We ran HISS on orthorhombic Pt₃GeS₄ (No. 25) (in the Ni₃GeS₄ lattice) and found that its calculated band gap is 0.0 eV.